First-principles data

According to optPBE-vdW, the (11-20) surface of hexagonal Hf4SnC2Se (space group P-6m2, hexagonal) (8.4 Å film) has a N(E) within ~0.2 eV of EF of 0.463 states/eV per atom. At the DFT (LDA) level, an indium dopant on a cobalt site in defect chalcopyrite CoGa2S4 (20% In) shows a total spin moment per cell of 11 Bohr magnetons and a largest atomic spin magnetic moment of 1.995 Bohr magnetons. At the DFT (LDA) level, the (100) surface of monoclinic TiTa2Nb2 (space group C2/m, monoclinic) (6.7 Å film) shows a N(E) within ~0.2 eV of EF of 1.379 states/eV per atom. According to DFT-PBEsol, a neutral S vacancy (9-fold site) in Bi2OS2 (space group Cmc21) (30-atom cell, from the pure elements) has a formation energy E_f of 2.15 eV. According to DFT-r2SCAN, the (110) surface of cubic TaVRuAl (space group F-43m, cubic) (4.4 Å film) has a N(E) within ~0.2 eV of EF of 0.777 states/eV per atom, a spin polarization near EF of 37.51 % and a largest atomic spin magnetic moment of 2.283 Bohr magnetons. According to r2SCAN+SOC, the (110) surface of tetragonal ordered Hf0.5Ti0.5Ag (space group P4mm, tetragonal) (9.4 Å film) (remark: doubtful: it includes the strain energy of another functional's geometry) has a surface formation energy of 1.73 J/m2. According to DFT-PBEsol, trigonal LaSnSbO6 (space group P312, trigonal) has a ΔEf of -2.25 eV/atom. At the DFT-HSE06 level, tetragonal Ba4Rh2AgAuN2 (space group I4/mmm, tetragonal) shows a ΔEf of -0.54 eV/atom. According to DFT-r2SCAN, the (10-10) surface of MgHfSn2 (space group R-3m) (5.7 Å film) has a work function Φ of 3.84 eV. According to MS2, HfTiSe4 (space group Imma) has a calculated E_gap of 0.00 eV. At the DFT (LDA) level, orthorhombic Sc4Sb2PS (space group Cmmm, orthorhombic) shows a N(E) within ~0.4 eV of EF of 0.349 states/eV per atom. According to DFT-PBEsol, orthorhombic AgAu2Sn (space group Cmc21, orthorhombic) has a volume per atom of 19.1 Å^3/atom. According to DFT (LDA), the (010) surface of TiTaW2 (space group Imm2) (6.8 Å film) has a work function Φ of 4.94 eV. At the DFT-r2SCAN level, Pb3STeSe (space group C2/m) shows a volume per atom of 30.2 Å^3/atom. According to GAM, a copper dopant on a tantalum site in M'-YTaO4 (space group P2/c, monoclinic) (1 in 4) (remark: doubtful: it includes the strain energy of another functional's geometry) has a substitutional energy of 12.00 eV. According to DFT-HSE06, the (001) surface of monoclinic Pt2Pd5 (space group C2/m, monoclinic) (12.2 Å film) has a work function Φ of 4.94 eV.